Simulation summary

Task: estimate the HSE06 result for a Cr interstitial defect (Cr_i) in 2H-molybdenum disulphide (remark: this charge state isn't settled).
Answer: distance from the Cr atom to its nearest neighbour, S (charge +2) 2.42 Å, distance from the Cr atom to its nearest neighbour, S (charge +1) 2.47 Å and distance from the Cr atom to its nearest neighbour, S (charge -2) 2.45 Å

Q: What does HSE06 give for Zr-substitutional Cr in freestanding ML 1T-ZrS2 (remark: a carrier spreads over the cell; such sites, shapes and spins missed their lab check)?
A: The distance from the Cr atom to its nearest neighbour, S (charge 0) is 2.47 Å and the Bader charge of the Cr atom (charge 0) is 1.43 e.